* a-InGaZnO$_4$ cooled at a rate of 3 × 10¹² K/s, In atom (with a share of the trapped electrons; neighbours O at 2.17, 2.20 and 2.31 Å; nearest metal In at 3.01 Å; 1.66 Å from the defect) at an O vacancy (charge 0; the missing O was bonded to 3 In; nearest metals In at 1.7 Å, In at 2.1 Å, In at 2.4 Å, Ga at 2.9 Å and Ga at 3.5 Å): LAK on r²SCAN geometries (remark: such values missed their lab check, which had only other elements; a learned potential made the glass) quadrupole coupling C_Q of ¹¹⁵In -421 MHz, field-gradient asymmetry η 0.36